First-principles data

monoclinic HfO2, Ir_{Hf} center, net spin moment: 1 μB for charge -4, 0 μB for charge -5, metastable defect configuration for charge -4; DFT-HSE06 (remark: it has rearranged away from the named sites; one charge is never the lowest (negative U)); total mass-weighted distortion ΔQ (-4/-5) 3.72 amu^½ Å; peak atomic displacement for the -4/-5 charge-state pair 0.17 Å